crystal; symmetry; theory; E_f [eV per atom]
ZrTa2Rh9; P-3m1; r2SCAN+SOC; -0.7
MoIrZn; P4mm; AM05; -0.2
Sn2SiGe3; Cm; r2SCAN; 0.1
ZrSiC2; P63mc; PBEsol; 0.0